Ta3Al (Pm-3n); DFT (PBEsol); crystallographic density Dx 13.85 g/cm³; average nearest-neighbor distance 2.651 Å; unit-cell parameter a 5.151 Å; average distance from the Ta site to its 14 nearest neighbors 2.993 Å
Li2Sb (P4/nmm); DFT (PBEsol); crystallographic density Dx 3.866 g/cm³; average nearest-neighbor distance 2.777 Å; unit-cell parameter a 3.840 Å; unit-cell parameter c 7.900 Å; average first-shell bond length around the Li site 3.043 Å; vs experimental value: Li2Sb (Mg2Ga type, P-62c): density 3.79 g/cm³ (directly measured density)
Y3Sc2AlN6 (P3m1), P3m1-ordered, unlike-pair fraction 7%; DFT (PBE); crystallographic density Dx 5.125 g/cm³; average nearest-neighbor distance 2.317 Å; unit-cell parameter a 3.297 Å; unit-cell parameter c 32.19 Å
TaNbP2 (Imm2); r2SCAN meta-GGA; crystallographic density Dx 8.801 g/cm³; average nearest-neighbor distance 2.532 Å
Ti2RuCu (P4mm); DFT (PBEsol); crystallographic density Dx 7.688 g/cm³; average nearest-neighbor distance 2.563 Å; unit-cell parameter a 3.138 Å; unit-cell parameter c 5.712 Å; average distance from the Ru site to its 14 nearest neighbors 2.797 Å
rocksalt KBr; DFT (PBE); crystallographic density Dx 2.624 g/cm³; average nearest-neighbor distance 3.352 Å; unit-cell parameter a 6.703 Å; average distance from the Br site to its 6 nearest neighbors 3.352 Å; vs experimental value: density 2.765 g/cm³ (cubic), a = 6.59 Å (rock salt, single crystal, X-ray diffraction)
PbGe11 (P3m1); DFT (PBEsol); crystallographic density Dx 5.767 g/cm³; average nearest-neighbor distance 2.485 Å; unit-cell parameter a 4.060 Å; unit-cell parameter c 20.30 Å; average distance from the Pb site to its 4 nearest neighbors 2.658 Å
Pb2Hg3S4Se (Imm2); DFT (PBEsol); crystallographic density Dx 6.878 g/cm³; average nearest-neighbor distance 2.648 Å; unit-cell parameter a 4.283 Å; length of lattice vector b 4.329 Å; unit-cell parameter c 31.86 Å; average distance from the Hg site to its 4 nearest neighbors 2.581 Å
SiIn (I-4m2); DFT (PBE); crystallographic density Dx 5.487 g/cm³; average nearest-neighbor distance 2.794 Å; unit-cell parameter a 5.385 Å; unit-cell parameter c 2.983 Å; average distance from the In site to its 6 nearest neighbors 2.857 Å
HfZrN2 (C2/m); DFT (PBEsol); crystallographic density Dx 10.27 g/cm³; average nearest-neighbor distance 2.268 Å; unit-cell parameter a 12.50 Å; length of lattice vector b 3.139 Å; unit-cell parameter c 7.835 Å; lattice parameter β (conventional cell) 110.1 deg
InGa4P2Bi3 (R3m); DFT (PBEsol); crystallographic density Dx 6.448 g/cm³; average nearest-neighbor distance 2.527 Å; unit-cell parameter a 4.279 Å; unit-cell parameter c 52.76 Å; average distance from the Bi site to its 4 nearest neighbors 2.706 Å
W2Se3Te (P-6m2), P3m1-ordered, unlike-pair fraction 15%; PBE+D3(BJ); crystallographic density Dx 9.701 g/cm³; average nearest-neighbor distance 2.583 Å; unit-cell parameter a 3.331 Å; unit-cell parameter c 26.08 Å
cubic CsPbBr3 (Pm-3m), +1.5% uniaxial strain along [110]; r2SCAN meta-GGA; crystallographic density Dx 4.592 g/cm³; average nearest-neighbor distance 3.206 Å; minimum first-shell distance around Br 2.965 Å; first-shell Br bond distance (max.) 2.974 Å; avg. transverse strain εT -0.545 %; vs experimental value: unstrained CsPbBr3 (orthorhombic, Pnma): density 4.87 g/cm³ (300 K)
B20-type MnGe, (001) plane strained biaxially by +1.5%; DFT (PBEsol); crystallographic density Dx 8.083 g/cm³; average nearest-neighbor distance 2.399 Å; minimum first-shell distance around Ge 2.399 Å; first-shell Ge bond distance (max.) 2.936 Å; out-of-plane strain ε⊥ for the (001) orientation -0.859 %
CuIn5O8 (F-43m), uniaxially strained by +1.5% along [001]; r2SCAN meta-GGA; crystallographic density Dx 6.756 g/cm³; average nearest-neighbor distance 2.128 Å; minimum first-shell distance around Cu 2.105 Å; first-shell Cu bond distance (max.) 2.105 Å; avg. transverse strain εT -0.577 %
HfWO5 (I4mm); r2SCAN meta-GGA; crystallographic density Dx 5.473 g/cm³; average nearest-neighbor distance 1.867 Å; unit-cell parameter a 5.288 Å; unit-cell parameter c 9.597 Å; average distance from the Hf site to its 5 nearest neighbors 2.002 Å